Simulation summary

When NaCl-type tin selenide(1 1 0) (12.6 Å slab) is calculated with r²SCAN, the calculated band-gap energy is 0.74 eV. In the lab, bulk SnSe (orthorhombic distorted rocksalt) shows a band gap of 0.9 eV.
When a gallium-for-tin substitution (Ga_Sn) in alpha-tin monosulfide (x_Ga = 12.5%) is calculated with rev-vdW-DF2, the length of lattice vector a is 11.29 Å, the unit cell dimension b is 3.965 Å, the c-axis lattice parameter is 4.294 Å, the average distance from the impurity site to the 3 nearest atoms is 2.452 Å and the relative change in mean atomic volume is -2.530 %.
When a neutral gallium vacancy (V_Ga) in Al5 Ga2 in R-3m (supercell of 28 atoms) is calculated with GGA-PBE, the mean radial displacement of the defect's first coordination shell (positive outward) is -0.035 Å and the maximum displacement of a host atom from its unrelaxed position is 0.072 Å.
We ran LDA (VWN) on orthorhombic Ti₃Sn and found that its DOS near E_F (about ±0.2 eV) is 1.011 states/eV per atom.
When Rh3 Si2(0001) in P-3m1 (10.1 Å slab) is calculated with GGA-PBEsol, the DOS near E_F (about ±0.2 eV) is 0.548 states/eV per atom.
When ordered Sc₀.₈In₀.₂N in I4/mmm is calculated with r²SCAN, the enthalpy of formation is -1.72 eV atom⁻¹.
We ran GGA-PBE on InGa3Al2N6 in R3 and found that its calculated maximum gap around the Fermi energy is 2.084 eV and its calculated energy gap between occupied and unoccupied states is 2.084 eV.
When Al2 Co1 Cu1(1 1 0) in P4/mmm (10.2 Å slab) is calculated with LDA (remark: doubtful), the E_vac − E_F is 4.78 eV.
When a neutral O vacancy in NaNO2 in Imm2 (32-atom cell) is calculated with PBE+D3(BJ), the net spin magnetic moment per cell is 2 Bohr magnetons and the largest on-site spin moment is 0.854 Bohr magnetons.
We ran PW91 on the (110) surface of anatase-type ZrO2 in I41/amd (5.7 Å film) and found that its ionization potential is 6.76 eV.
We ran PBE+D3(BJ) on an atomically thin sheet of S10 Sn4 Ti1 in C2/m (1L) and found that its calculated direct band gap is 1.002 eV.
When the (110) surface of SrCa2F6 in Immm (9.8 Å film) is calculated with GGA-PBE, the γ_surf is 0.34 J/m2.
When a neutral aluminum vacancy (V_Al) (site 2 of 5) in Al10 Mn1 Ta1 in P312 (relative to the pure elements, supercell of 36 atoms) is calculated with GGA-PBEsol, the E_f is 1.49 eV.
When a neutral hafnium vacancy (V_Hf) in ordered Hf₀.₅Zr₀.₅MoSi in Pmc2₁ (supercell of 24 atoms) is calculated with GGA-PBEsol, the DOS near E_F (about ±0.4 eV) is 0.412 states/eV per atom.
When the (10-10) surface of Sr2MgH6 in P-3m1 (18.7 Å film) is calculated with GGA-PBEsol, the geometric slab thickness excluding atomic radii is 17.46 Å and the minimum atomic pair distance r_min is 1.890 Å.
We ran GGA-PBE on Fe1 La2 O6 Sc1(11-20) in P-6m2 (7.6 Å slab) (remark: not the ground state) and found that its largest on-site spin moment is 3.349 Bohr magnetons.
We ran SCAN on ordered Mg₀.₅Cd₀.₂₅Zn₀.₂₅O(11-20) in P3m1 (6.7 Å slab) and found that its calculated band-gap energy is 1.93 eV.
We ran PW91 on a sheet of HfZrS6 in Pm (2 layers) (remark: doubtful) and found that its E_vac − E_CBM is 5.08 eV.
We ran optB88-vdW on Bi2 In1 S2 Sb1 Te4 in Pm (remark: doubtful: it includes the strain energy of another functional's geometry) and found that its mixing enthalpy with respect to R3m BiSbSTe₂ and R3m BiInSTe₂ is -5.997 meV/atom.
When the (1 1 0) face of chromatite (calcium chromate) (5.2 Å slab) is calculated with GGA-PBE (remark: doubtful), the mean distance to the closest neighbouring atom is 1.764 Å, the geometric slab thickness excluding atomic radii is 4.589 Å and the minimum atomic pair distance r_min is 1.633 Å.
We ran vdW-DF-cx on an atomically thin sheet of Hf3 S5 Se1 in Cm (1L) (remark: doubtful) and found that its ionization potential is 6.14 eV.
We ran GGA-PBE on ordered Ge₀.₅Si₀.₅O₂(0 0 1) in P2₁ (14.3 Å slab) and found that its γ_surf is 1.41 J/m2.
When rock-salt lanthanum monoselenide(1 1 0) in Fm-3m (4.3 Å slab) is calculated with GGA-PBEsol, the DOS near E_F (about ±0.2 eV) is 1.354 states/eV per atom.
When a sheet of HfTe5 in Cmcm (1 layer) is calculated with PBE+D3(BJ) (remark: doubtful: the k-mesh, or the interpolation on it, may be too coarse), the cleavage energy E_cl is 0.36 J/m2.